r2SCAN+SOC gives ordered SnTaTe0.25Se0.75 in I4mm (+2% equibiaxial strain in (001), other strain components zero) a calculated Eg of 0.00 eV.

DFT-PBEsol gives SnAl2GaRhSc3Ge in Ima2 a D(E) averaged from about 0.4 eV below to about 0.4 eV above EF of 0.359 states/eV per atom and an energy relative to the Pm ordering of 2.320 meV/atom.